## ordered InAs0.8Sb0.2 (R3m), uniaxially strained by +1.5% along [11-20]
GFN1-xTB (tight binding) results
V/N: 29.5 Å^3/atom

## Zn2BeO3 (Imm2)
DSH results
theoretical minimum direct band gap: 5.014 eV